crystal, case, method, shortest bond from adsorbate S to surface Pt [Å], largest change in S-C bond length on adsorption [Å], largest change in S-H bond length on adsorption [Å], largest change in C-H bond length on adsorption [Å]
C2H5SH* on an otherwise adsorbate-free Pt(111) facet, "molecular adsorption, coverage 0.94 nm⁻²", r²SCAN+rVV10, 2.27, 0.016, 0.011, 0.010